Computed values

Q: What does r²SCAN give for a Zn atom (bonded to 4 O; 2.53 Å from the defect) at interstitial H (charge -1; as a hydroxyl; nearest metals Ga at 2.4 Å, Zn at 2.5 Å, Zn at 2.5 Å, Ga at 2.8 Å and In at 3.0 Å) in amorphous In-Ga-Zn oxide (In:Ga:Zn = 1:4:1) (remark: such values missed their lab check; a learned potential made the glass; it may ionize in a larger cell; metals trap two of the electrons, and in HSE06 such forms are almost never as stable as charge +1)?
A: The ⁶⁷Zn NMR quadrupolar coupling parameter C_Q is 39.6 MHz and the electric-field-gradient (EFG) asymmetry η is 0.51.

Task: estimate the LAK on r²SCAN geometries result for a Zn atom (bonded to 4 O; 3.36 Å from the defect) at an O vacancy holding one H (charge -1; as H on metal; the missing O was bonded to 2 In and 1 Ga; nearest metals Ga at 1.9 Å, In at 2.0 Å, In at 2.2 Å, Zn at 3.3 Å and Zn at 3.4 Å) in amorphous InGaZnO4 of low density (4.75 g/cm³) (remark: such values missed their lab check; a learned potential made the glass; the structure isn't a minimum in HSE06; metals trap two of the electrons, and in HSE06 such forms are almost never as stable as charge +1).
Answer: ⁶⁷Zn NMR quadrupolar coupling parameter C_Q 20.9 MHz

Task: estimate the HSE06 on r²SCAN geometries result for a Zn atom (bonded to 4 O at 1.87 to 2.04 Å) in amorphous In-Ga-Zn oxide (In:Ga:Zn = 1:3:2) (defect-free, quenched sample 5) (remark: such values missed their lab check; a learned potential made the glass).
Answer: ⁶⁷Zn NMR quadrupolar coupling parameter C_Q 26.9 MHz

Task: estimate the r²SCAN with semicore states result for a Zn atom (bonded to 4 O at 1.92 to 2.10 Å) in amorphous indium-zinc oxide (1:1 In:Zn) (undefected host, quenched structure no. 1) (remark: such values missed their lab check; a learned potential made the glass).
Answer: ⁶⁷Zn NMR quadrupolar coupling parameter C_Q -20.5 MHz

Q: What does r²SCAN give for a Zn atom (bonded to 4 O; to 5 O without the defect; 2.79 Å from the defect) at interstitial H (charge -1; as H on metal; nearest metals In at 1.8 Å, Ga at 2.3 Å, Ga at 2.7 Å, Zn at 2.8 Å and Zn at 3.0 Å) in amorphous In-Ga-Zn-O (In:Ga:Zn = 4:2:3) (remark: such values missed their lab check; a learned potential made the glass; usually not the lowest form at this charge)?
A: The ⁶⁷Zn NMR quadrupolar coupling parameter C_Q is 36.1 MHz and the electric-field-gradient (EFG) asymmetry η is 0.06.

Task: estimate the LAK on r²SCAN geometries result for a Zn atom (bonded to 4 O; 3.75 Å from the defect) at an O vacancy holding two H (charge +2; as one H on metal and a hydroxyl; the missing O was bonded to 1 In and 3 Zn; nearest metals Zn at 2.0 Å, Zn at 2.3 Å, Zn at 2.4 Å, In at 2.4 Å and Zn at 3.2 Å) in amorphous In-Zn oxide (In:Zn = 1:3) (remark: such values missed their lab check; a learned potential made the glass).
Answer: ⁶⁷Zn NMR quadrupolar coupling parameter C_Q -17.6 MHz

Task: estimate the HSE06 on r²SCAN geometries result for a Zn atom (bonded to 5 O at 1.92 to 2.47 Å) in amorphous In-Ga-Zn-O (In:Ga:Zn = 1:3:6) (undefected host, quenched structure no. 4) (remark: such values missed their lab check; a learned potential made the glass).
Answer: ⁶⁷Zn NMR quadrupolar coupling parameter C_Q -20.0 MHz

Q: What does r²SCAN give for a Zn atom (bonded to 4 O; 2.94 Å from the defect) at interstitial H (charge -1; as H on metal; nearest metals Zn at 1.7 Å, In at 1.9 Å, Zn at 2.3 Å, Zn at 2.9 Å and Ga at 3.1 Å) in amorphous In-Ga-Zn-O (In:Ga:Zn = 1:1:2) (remark: such values missed their lab check; a learned potential made the glass; usually not the lowest form at this charge; includes a lasting rearrangement of the glass)?
A: The ⁶⁷Zn NMR quadrupolar coupling parameter C_Q is 28.4 MHz and the electric-field-gradient (EFG) asymmetry η is 0.35.

Task: estimate the r²SCAN with semicore states result for a Zn atom (bonded to 4 O at 1.98 to 2.05 Å) in amorphous In-Ga-Zn-O (In:Ga:Zn = 1:1:4) (undefected host, quenched structure no. 4) (remark: such values missed their lab check; a learned potential made the glass).
Answer: ⁶⁷Zn NMR quadrupolar coupling parameter C_Q 20.4 MHz

Task: estimate the LAK on r²SCAN geometries result for a Zn atom (bonded to 4 O; 3.81 Å from the defect) at an O vacancy holding one H (charge +1; as H on metal; the missing O was bonded to 4 Zn; nearest metals Zn at 1.8 Å, Zn at 1.9 Å, Zn at 1.9 Å, Zn at 2.7 Å and Ga at 3.8 Å) in amorphous Ga-Zn oxide (Ga:Zn = 1:5) (remark: such values missed their lab check; a learned potential made the glass).
Answer: ⁶⁷Zn NMR quadrupolar coupling parameter C_Q -33.6 MHz

Q: What does r²SCAN give for a Zn atom (bonded to 4 O at 1.93 to 2.02 Å) in amorphous In-Ga-Zn oxide (In:Ga:Zn = 3:1:2) (defect-free, quenched sample 6) (remark: such values missed their lab check; a learned potential made the glass)?
A: The ⁶⁷Zn NMR quadrupolar coupling parameter C_Q is 15.2 MHz and the electric-field-gradient (EFG) asymmetry η is 0.82.

Task: estimate the HSE06 on r²SCAN geometries result for a Zn atom (bonded to 4 O; 2.39 Å from the defect) at interstitial H (charge +1; as a hydroxyl; nearest metals Zn at 2.4 Å, In at 2.6 Å, Ga at 2.6 Å, In at 2.8 Å and In at 3.1 Å) in amorphous In-Ga-Zn-O (In:Ga:Zn = 5:1:3) (remark: such values missed their lab check; a learned potential made the glass; the sign means little, as η is near 1).
Answer: ⁶⁷Zn NMR quadrupolar coupling parameter C_Q 25.7 MHz

Task: estimate the LAK on r²SCAN geometries result for a Zn atom (bonded to 5 O; 2.66 Å from the defect) at interstitial H (charge -1; as a hydroxyl; nearest metals Ga at 2.3 Å, In at 2.4 Å, Zn at 2.7 Å, In at 2.7 Å and Zn at 2.8 Å) in amorphous In-Ga-Zn oxide (In:Ga:Zn = 2:1:2) (remark: such values missed their lab check; a learned potential made the glass; it may ionize in a larger cell; metals trap two of the electrons, and in HSE06 such forms are almost never as stable as charge +1).
Answer: ⁶⁷Zn NMR quadrupolar coupling parameter C_Q -17.6 MHz

Task: estimate the r²SCAN result for a Zn atom (bonded to 4 O; 3.19 Å from the defect) at an O vacancy holding one H (charge -1; as H on metal; the missing O was bonded to 2 In and 1 Ga; nearest metals In at 1.9 Å, Ga at 2.1 Å, In at 2.3 Å, Zn at 2.7 Å and Zn at 3.2 Å) in amorphous In-Ga-Zn oxide (In:Ga:Zn = 2:1:1) (remark: such values missed their lab check; a learned potential made the glass; it may ionize in a larger cell; metals trap two of the electrons, and in HSE06 such forms are almost never as stable as charge +1).
Answer: ⁶⁷Zn NMR quadrupolar coupling parameter C_Q 32.6 MHz and electric-field-gradient (EFG) asymmetry η 0.31

Q: What does r²SCAN give for a Zn atom (bonded to 4 O at 1.94 to 2.04 Å) in amorphous In-Ga-Zn-O (In:Ga:Zn = 2:1:3) (undefected host, quenched structure no. 1) (remark: such values missed their lab check; a learned potential made the glass)?
A: The ⁶⁷Zn NMR quadrupolar coupling parameter C_Q is -21.5 MHz and the electric-field-gradient (EFG) asymmetry η is 0.42.

Task: estimate the HSE06 on r²SCAN geometries result for a Zn atom (neighbours O at 1.95, 1.97 and 2.15 Å; H at 1.61 Å; nearest metal Zn at 2.68 Å; 1.61 Å from the defect) at interstitial H (charge -1; as H on metal; nearest metals Zn at 1.6 Å, Zn at 1.7 Å, Zn at 2.7 Å, Zn at 2.8 Å and In at 2.8 Å) in amorphous indium-zinc oxide (1:5 In:Zn) (remark: such values missed their lab check; a learned potential made the glass; usually not the lowest form at this charge).
Answer: ⁶⁷Zn NMR quadrupolar coupling parameter C_Q -28.8 MHz and electric-field-gradient (EFG) asymmetry η 0.63